Simulation summary

r2SCAN gives HgO<sub>2</sub> in Pbca a high-frequency relative permittivity of 5.19.
r2SCAN predicts that NdNaO<sub>2</sub> in I4<sub>1</sub>/amd has a high-frequency relative permittivity of 3.66, a min. optical phonon freq. (Γ point) of 78 cm⁻¹, a highest Γ-point phonon frequency including LO–TO splitting of 570 cm⁻¹ and an average frequency ω<sub>avg</sub> of the polar lattice vibrations of 121 cm⁻¹.
r2SCAN predicts that SrHfP<sub>2</sub>O<sub>8</sub> in C2/m has a high-frequency relative permittivity of 2.83, a min. optical phonon freq. (Γ point) of -32 cm⁻¹ and a highest Γ-point phonon frequency including LO–TO splitting of 1211 cm⁻¹.
r2SCAN predicts that monoclinic YNa<sub>3</sub>Cl<sub>6</sub> in P2<sub>1</sub>/c has a high-frequency relative permittivity of 2.65, a wavenumber of the softest optical phonon of -15 cm⁻¹ and a highest Γ-point phonon frequency including LO–TO splitting of 313 cm⁻¹.
r2SCAN predicts that GaNaSeS in Ima2 has a high-frequency relative permittivity of 5.40.
r2SCAN predicts that PdSiSe<sub>3</sub> in C2/m has a high-frequency relative permittivity of 8.02.
HSE06 predicts that BiH<sub>3</sub>F<sub>6</sub> in R3 has a high-frequency relative permittivity of 2.11, a min. optical phonon freq. (Γ point) of 86 cm⁻¹ and a highest Γ-point phonon frequency including LO–TO splitting of 2953 cm⁻¹.
r2SCAN gives LiNaI<sub>2</sub> in I-42d a high-frequency relative permittivity of 2.75, a min. optical phonon freq. (Γ point) of 34 cm⁻¹, a highest Γ-point phonon frequency including LO–TO splitting of 303 cm⁻¹ and an average frequency ω<sub>avg</sub> of the polar lattice vibrations of 173 cm⁻¹.
r2SCAN predicts that Cs2TeSe2 in Cmc21 has a high-frequency relative permittivity of 5.69.
r2SCAN gives Ca<sub>5</sub>P<sub>8</sub> in C2/m a high-frequency relative permittivity of 8.42.
r2SCAN predicts that Tl<sub>2</sub>NaKSe<sub>4</sub> in I422 has a high-frequency relative permittivity of 7.51.
r2SCAN predicts that PtSnSe in Pca21 has a high-frequency relative permittivity of 20.48, a wavenumber of the softest optical phonon of 82 cm⁻¹, a highest Γ-point phonon frequency including LO–TO splitting of 218 cm⁻¹, a ⟨Z*⟩(Pt) of -2.51 e and a greatest of the three principal refractive indices of 4.58.
r2SCAN predicts that KI<sub>3</sub>Cl<sub>2</sub> in Cmcm has a high-frequency relative permittivity of 3.88.
r2SCAN gives Pt<sub>2</sub>CsSe<sub>3</sub> in R-3m a high-frequency relative permittivity of 8.39.
r2SCAN gives Zr<sub>2</sub>NaN<sub>3</sub> in C2/m a high-frequency relative permittivity of 8.97, a wavenumber of the softest optical phonon of -129 cm⁻¹, a highest Γ-point phonon frequency including LO–TO splitting of 643 cm⁻¹, a greatest of the three principal refractive indices of 3.05 and a max. principal BEC of Zr of 9.91 e.
r2SCAN predicts that NaLi3SiO4 in I41/a has a high-frequency relative permittivity of 2.50, a wavenumber of the softest optical phonon of 75 cm⁻¹, a highest Γ-point phonon frequency including LO–TO splitting of 1007 cm⁻¹ and a dielectric factor 1/ε∞ − 1/ε0 in the Fröhlich coupling of 0.272.
r2SCAN predicts that ZrNBr in R-3m has a high-frequency relative permittivity of 5.65.
r2SCAN predicts that HfSe<sub>2</sub>Cl<sub>2</sub> in C2/m has a high-frequency relative permittivity of 5.59.
r2SCAN gives BaGaO<sub>4</sub>B in P3 a high-frequency relative permittivity of 3.08, a min. optical phonon freq. (Γ point) of 101 cm⁻¹, a highest Γ-point phonon frequency including LO–TO splitting of 1368 cm⁻¹ and an average frequency ω<sub>avg</sub> of the polar lattice vibrations of 142 cm⁻¹.
r2SCAN predicts that Y<sub>2</sub>Si<sub>2</sub>O<sub>22</sub>P<sub>6</sub> in R-3c has a high-frequency relative permittivity of 2.39, a min. optical phonon freq. (Γ point) of 43 cm⁻¹ and a highest Γ-point phonon frequency including LO–TO splitting of 1309 cm⁻¹.
r2SCAN gives LiICl4 in P-1 a high-frequency relative permittivity of 3.92.
r2SCAN gives Rb2Te5 in C2/m a high-frequency relative permittivity of 11.84.
r2SCAN predicts that ZrF<sub>4</sub> in P2<sub>1</sub>/c has a high-frequency relative permittivity of 2.71, a min. optical phonon freq. (Γ point) of 101 cm⁻¹, a highest Γ-point phonon frequency including LO–TO splitting of 666 cm⁻¹ and an average frequency ω<sub>avg</sub> of the polar lattice vibrations of 244 cm⁻¹.
r2SCAN predicts that Li2HgSeI2 in Cmc21 has a high-frequency relative permittivity of 4.13.
Experiment gives MgF2 (P42/mnm) an electronic permittivity of 1.91 (rutile). r2SCAN predicts that rutile MgF<sub>2</sub> in P4<sub>2</sub>/mnm has a high-frequency relative permittivity of 1.95, a wavenumber of the softest optical phonon of 85 cm⁻¹, a highest Γ-point phonon frequency including LO–TO splitting of 623 cm⁻¹ and a dielectric factor 1/ε∞ − 1/ε0 in the Fröhlich coupling of 0.317.
r2SCAN predicts that SrCs<sub>2</sub>Br<sub>4</sub> in I-42d has a high-frequency relative permittivity of 2.98.
HSE06 predicts that BeNaAs in P6<sub>3</sub>/mmc has a high-frequency relative permittivity of 7.04, a min. optical phonon freq. (Γ point) of 66 cm⁻¹ and a highest Γ-point phonon frequency including LO–TO splitting of 630 cm⁻¹.